First-principles data

| Compound | Symmetry | Theory | Remark | Highest zone-center phonon frequency [cm-1] |
|---|---|---|---|---|
| Hf3Pd5 | P4/mmm | PET-OMAD-S (machine-learned potential) | without LO-TO splitting | 184 |